First-principles data

Within PBEsol (partly with r2SCAN force constants) + T-matrix and Boltzmann transport, Zn on C's site in 4H-SiC (space group P63mc) (4H polytype, hexagonal (h) C site, charge +1, 3 unpaired electrons, no free-carrier scattering, 1e20 defects/cm³, averaged over directions) (remark: the same calculation in r2SCAN missed its lab check on dopants that give free carriers; the defect's scattering is probably a little low; leaves out scattering by the defect's spin or reorientation; from a small supercell, whose images affect the defect strongly) is found to have a lattice thermal conductivity at 300 K (free paths limited by boundaries to 20 nm) of 23.7 W/(m K), a lattice thermal conductivity at 300 K (free paths limited by boundaries to 100 nm) of 48.6 W/(m K) and a lattice thermal conductivity at 300 K (free paths limited by boundaries to 1000 nm) of 80.1 W/(m K). A Ti-on-Ga substitution in zinc-blende GaAs (space group No. 216) (charge +1, no free-carrier scattering, 1e20 defects/cm³) was studied in r2SCAN + T-matrix and Boltzmann transport (remark: this method missed its lab check on dopants that give free carriers; the defect's scattering is probably a little low), where its lattice thermal conductivity at 300 K (free paths limited by boundaries to 20 nm) equals 5.85 W/(m K), its lattice thermal conductivity at 300 K (free paths limited by boundaries to 100 nm) equals 11.7 W/(m K) and its lattice thermal conductivity at 300 K (free paths limited by boundaries to 1000 nm) equals 20.1 W/(m K). An In-on-Ga substitution in alpha-Ga$_{2}$O$_{3}$ (space group No. 167) (neutral, 1e20 defects/cm³, averaged over directions) was studied in PBEsol (partly with r2SCAN force constants) + T-matrix and Boltzmann transport (remark: the same calculation in r2SCAN missed its lab check), where its lattice thermal conductivity at 300 K (free paths limited by boundaries to 20 nm) equals 5.53 W/(m K), its lattice thermal conductivity at 300 K (free paths limited by boundaries to 100 nm) equals 8.41 W/(m K) and its lattice thermal conductivity at 300 K (free paths limited by boundaries to 1000 nm) equals 12.2 W/(m K). Pt at an interstitial site in diamond cubic Si (neutral, 1e20 defects/cm³) was studied in PBEsol (partly with r2SCAN force constants) + T-matrix and Boltzmann transport (remark: the same calculation in r2SCAN missed its lab check; from a small supercell, whose images affect the defect strongly; rough, as an atom is too loosely held to be harmonic; rough, as it relaxed to another structure than r2SCAN's; that move may be an artifact of one k-point; rough, as its distortion may be an artifact of one k-point), where its lattice thermal conductivity at 300 K (free paths limited by boundaries to 20 nm) equals 10.7 W/(m K), its lattice thermal conductivity at 300 K (free paths limited by boundaries to 100 nm) equals 18.1 W/(m K) and its lattice thermal conductivity at 300 K (free paths limited by boundaries to 1000 nm) equals 24.0 W/(m K). Cu on B's site in BN (space group F-43m) (charge -2, no free-carrier scattering, 1e20 defects/cm³) was studied in PBEsol (partly with r2SCAN force constants) + T-matrix and Boltzmann transport (remark: the same calculation in r2SCAN missed its lab check on dopants that give free carriers; the defect's scattering is probably a little low; from a small supercell, whose images affect the defect strongly), where its lattice thermal conductivity at 300 K (free paths limited by boundaries to 20 nm) equals 55.5 W/(m K), its lattice thermal conductivity at 300 K (free paths limited by boundaries to 100 nm) equals 132 W/(m K) and its lattice thermal conductivity at 300 K (free paths limited by boundaries to 1000 nm) equals 224 W/(m K). Within r2SCAN + T-matrix and Boltzmann transport, a vacancy on the O sublattice of GaInZnO$_{4}$ (space group No. 160) (ordered model, (1 Zn + 3 In)-coordinated O site, charge +2, no free-carrier scattering, 1e20 defects/cm³, averaged over directions) (remark: this method missed its lab check on dopants that give free carriers; the defect's scattering is probably a little low; the real, disordered material conducts heat much less well; a lower structure may have been missed; this charge state may not be the stable one) is found to have a lattice thermal conductivity at 300 K (free paths limited by boundaries to 20 nm) of 5.01 W/(m K), a lattice thermal conductivity at 300 K (free paths limited by boundaries to 100 nm) of 8.34 W/(m K) and a lattice thermal conductivity at 300 K (free paths limited by boundaries to 1000 nm) of 13.8 W/(m K). Within PBEsol (partly with r2SCAN force constants) + T-matrix and Boltzmann transport, Sb on Al's site in zinc-blende AlP (space group F-43m) (neutral, 1e20 defects/cm³) (remark: the same calculation in r2SCAN missed its lab check; from a small supercell, whose images affect the defect strongly; the force constants are rough) is found to have a lattice thermal conductivity at 300 K (with only the defect's mass change) of 39.1 W/(m K) and a lattice thermal conductivity at 300 K (with only the defect's force-constant change) of 32.4 W/(m K). Within PBEsol (partly with r2SCAN force constants) + T-matrix and Boltzmann transport, a Sc-on-In substitution in zinc-blende InP (space group No. 216) (neutral, 1e20 defects/cm³) (remark: the same calculation in r2SCAN missed its lab check) is found to have a lattice thermal conductivity at 300 K (with only the defect's mass change) of 32.8 W/(m K) and a lattice thermal conductivity at 300 K (with only the defect's force-constant change) of 25.7 W/(m K). A P-on-Be substitution in wurtzite BeO (space group No. 186) (charge +3, no free-carrier scattering, 1e20 defects/cm³) was studied in PBEsol (partly with r2SCAN force constants) + T-matrix and Boltzmann transport (remark: the same calculation in r2SCAN missed its lab check on dopants that give free carriers; the defect's scattering is probably a little low; from a small supercell, whose images affect the defect strongly; the force constants are rough), where its lattice thermal conductivity at 300 K (perpendicular to c) equals 151 W/(m K) and its lattice thermal conductivity at 300 K (along c) equals 151 W/(m K). Within HSE06 (partly with r2SCAN force constants) + T-matrix and Boltzmann transport, a Fe-on-Ge substitution in zinc-blende Ge$_{0.5}$Si$_{0.5}$ (space group No. 216) (ordered model, neutral) (remark: the same calculation in r2SCAN missed its lab check; from a small supercell, whose images affect the defect strongly; the real, disordered material conducts heat much less well) is found to have a lattice thermal conductivity at 300 K (1e17 defects/cm³) of 133 W/(m K), a lattice thermal conductivity at 300 K (1e18 defects/cm³) of 132 W/(m K), a lattice thermal conductivity at 300 K (1e19 defects/cm³) of 123 W/(m K), a lattice thermal conductivity at 300 K (1e20 defects/cm³) of 82.3 W/(m K) and a lattice thermal conductivity at 300 K (1e21 defects/cm³) of 32.1 W/(m K). F on C's site in C (space group Fd-3m) (charge +2, 1 unpaired electron, no free-carrier scattering, 1e20 defects/cm³) was studied in r2SCAN + T-matrix and Boltzmann transport (remark: this method missed its lab check on dopants that give free carriers; leaves out scattering by the defect's spin or reorientation), where its lattice thermal conductivity at 300 K (free paths limited by boundaries to 20 nm) equals 61.1 W/(m K), its lattice thermal conductivity at 300 K (free paths limited by boundaries to 100 nm) equals 159 W/(m K) and its lattice thermal conductivity at 300 K (free paths limited by boundaries to 1000 nm) equals 309 W/(m K). A Co-on-Mg substitution in rock-salt MgO (charge +1, no free-carrier scattering) was studied in HSE06 (partly with r2SCAN force constants) + T-matrix and Boltzmann transport (remark: the same calculation in r2SCAN missed its lab check on dopants that give free carriers; the defect's scattering is probably a little low), where its lattice thermal conductivity at 300 K (1e17 defects/cm³) equals 54.9 W/(m K), its lattice thermal conductivity at 300 K (1e18 defects/cm³) equals 54.8 W/(m K), its lattice thermal conductivity at 300 K (1e19 defects/cm³) equals 53.9 W/(m K), its lattice thermal conductivity at 300 K (1e20 defects/cm³) equals 47.9 W/(m K) and its lattice thermal conductivity at 300 K (1e21 defects/cm³) equals 29.6 W/(m K). Within HSE06 (partly with r2SCAN force constants) + T-matrix and Boltzmann transport, a C-on-Al substitution in wurtzite AlN (charge +1, no free-carrier scattering, 1e20 defects/cm³, averaged over directions) (remark: the same calculation in r2SCAN missed its lab check on dopants that give free carriers; the defect's scattering is probably a little low) is found to have a lattice thermal conductivity at 300 K (with only the defect's force-constant change) of 246 W/(m K). A Sn-on-Ga substitution in hexagonal GaN (charge +1, no free-carrier scattering, 1e20 defects/cm³, averaged over directions) was studied in r2SCAN + T-matrix and Boltzmann transport (remark: this method missed its lab check on dopants that give free carriers; the defect's scattering is probably a little low), where its lattice thermal conductivity at 300 K (with only the defect's force-constant change) equals 208 W/(m K). A Si-on-Al substitution in corundum (Al$_{2}$O$_{3}$) (charge -1, no free-carrier scattering, averaged over directions) was studied in r2SCAN + T-matrix and Boltzmann transport (remark: this method missed its lab check on dopants that give free carriers; the defect's scattering is probably a little low), where its lattice thermal conductivity at 300 K (1e17 defects/cm³) equals 39.5 W/(m K), its lattice thermal conductivity at 300 K (1e18 defects/cm³) equals 39.3 W/(m K), its lattice thermal conductivity at 300 K (1e19 defects/cm³) equals 37.6 W/(m K), its lattice thermal conductivity at 300 K (1e20 defects/cm³) equals 28.4 W/(m K) and its lattice thermal conductivity at 300 K (1e21 defects/cm³) equals 13.8 W/(m K). A C-on-O substitution in cubic In$_{2}$O$_{3}$ (charge -1, 1 unpaired electron, no free-carrier scattering, 1e20 defects/cm³) was studied in PBEsol (partly with r2SCAN force constants) + T-matrix and Boltzmann transport (remark: the same calculation in r2SCAN missed its lab check on dopants that give free carriers; the defect's scattering is probably a little low; leaves out scattering by the defect's spin or reorientation; the change in the bonds probably reaches beyond the atoms calculated), where its lattice thermal conductivity at 300 K (with only the defect's force-constant change) equals 11.4 W/(m K). Within PBEsol (partly with r2SCAN force constants) + T-matrix and Boltzmann transport, a Ti-on-Ga substitution in zinc-blende GaP (charge +1, no free-carrier scattering, 1e20 defects/cm³) (remark: the same calculation in r2SCAN missed its lab check on dopants that give free carriers; the defect's scattering is probably a little low; from a small supercell, whose images affect the defect strongly) is found to have a lattice thermal conductivity at 300 K (free paths limited by boundaries to 20 nm) of 6.45 W/(m K), a lattice thermal conductivity at 300 K (free paths limited by boundaries to 100 nm) of 13.6 W/(m K) and a lattice thermal conductivity at 300 K (free paths limited by boundaries to 1000 nm) of 25.3 W/(m K). Within r2SCAN + T-matrix and Boltzmann transport, a C-on-Hf substitution in monoclinic HfO$_{2}$ (charge -4, C relaxed off the site, like an interstitial beside a vacancy, no free-carrier scattering, 1e20 defects/cm³, axes a < b < c) (remark: this method missed its lab check on dopants that give free carriers; the defect's scattering is probably a little low; the host's anharmonic force constants fit less well than usual) is found to have a lattice thermal conductivity at 300 K (along a) of 8.64 W/(m K), a lattice thermal conductivity at 300 K (along b) of 9.23 W/(m K) and a lattice thermal conductivity at 300 K (perpendicular to a and b) of 7.55 W/(m K). A N-on-O substitution in wurtzite ZnO (charge -1, no free-carrier scattering, 1e20 defects/cm³, averaged over directions) was studied in r2SCAN + T-matrix and Boltzmann transport (remark: this method missed its lab check on dopants that give free carriers; the defect's scattering is probably a little low), where its lattice thermal conductivity at 300 K (free paths limited by boundaries to 20 nm) equals 10.6 W/(m K), its lattice thermal conductivity at 300 K (free paths limited by boundaries to 100 nm) equals 21.0 W/(m K) and its lattice thermal conductivity at 300 K (free paths limited by boundaries to 1000 nm) equals 34.4 W/(m K). Al on Ga's site in zinc-blende GaSb (space group F-43m) (neutral, 1e20 defects/cm³) was studied in r2SCAN + T-matrix and Boltzmann transport (remark: this method missed its lab check), where its lattice thermal conductivity at 300 K (with only the defect's mass change) equals 33.1 W/(m K) and its lattice thermal conductivity at 300 K (with only the defect's force-constant change) equals 35.8 W/(m K). Within HSE06 (partly with r2SCAN force constants) + T-matrix and Boltzmann transport, As at an interstitial site in alpha-Ge (charge -1, no free-carrier scattering, 1e20 defects/cm³) (remark: the same calculation in r2SCAN missed its lab check on dopants that give free carriers; from a small supercell, whose images affect the defect strongly) is found to have a lattice thermal conductivity at 300 K (free paths limited by boundaries to 20 nm) of 6.05 W/(m K), a lattice thermal conductivity at 300 K (free paths limited by boundaries to 100 nm) of 10.5 W/(m K) and a lattice thermal conductivity at 300 K (free paths limited by boundaries to 1000 nm) of 16.3 W/(m K). A H-on-As substitution in cubic BAs (space group No. 216) (charge -1, 1 unpaired electron, H relaxed off the site, no free-carrier scattering, 1e20 defects/cm³) was studied in r2SCAN + T-matrix and Boltzmann transport (remark: this method missed its lab check on dopants that give free carriers; leaves out scattering by the defect's spin or reorientation), where its lattice thermal conductivity at 300 K (free paths limited by boundaries to 20 nm) equals 16.1 W/(m K), its lattice thermal conductivity at 300 K (free paths limited by boundaries to 100 nm) equals 35.0 W/(m K) and its lattice thermal conductivity at 300 K (free paths limited by boundaries to 1000 nm) equals 57.9 W/(m K). Within PBEsol (partly with r2SCAN force constants) + T-matrix and Boltzmann transport, a Ta-on-Al substitution in zinc-blende AlAs (neutral, 2 unpaired electrons) (remark: the same calculation in r2SCAN missed its lab check; leaves out scattering by the defect's spin or reorientation) is found to have a lattice thermal conductivity at 300 K (1e17 defects/cm³) of 69.9 W/(m K), a lattice thermal conductivity at 300 K (1e18 defects/cm³) of 65.8 W/(m K), a lattice thermal conductivity at 300 K (1e19 defects/cm³) of 50.5 W/(m K), a lattice thermal conductivity at 300 K (1e20 defects/cm³) of 24.9 W/(m K) and a lattice thermal conductivity at 300 K (1e21 defects/cm³) of 8.40 W/(m K). A vacancy on the Zr sublattice of monoclinic ZrO$_{2}$ (space group No. 14) (charge -4, no free-carrier scattering, averaged over directions) was studied in PBEsol (partly with r2SCAN force constants) + T-matrix and Boltzmann transport (remark: the same calculation in r2SCAN missed its lab check on dopants that give free carriers; the defect's scattering is probably a little low; the change in the bonds probably reaches beyond the atoms calculated; the host's anharmonic force constants fit less well than usual; a lower structure may have been missed; this charge state may not be the stable one), where its lattice thermal conductivity at 300 K (1e17 defects/cm³) equals 10.7 W/(m K), its lattice thermal conductivity at 300 K (1e18 defects/cm³) equals 10.6 W/(m K), its lattice thermal conductivity at 300 K (1e19 defects/cm³) equals 10.0 W/(m K), its lattice thermal conductivity at 300 K (1e20 defects/cm³) equals 7.01 W/(m K) and its lattice thermal conductivity at 300 K (1e21 defects/cm³) equals 3.12 W/(m K).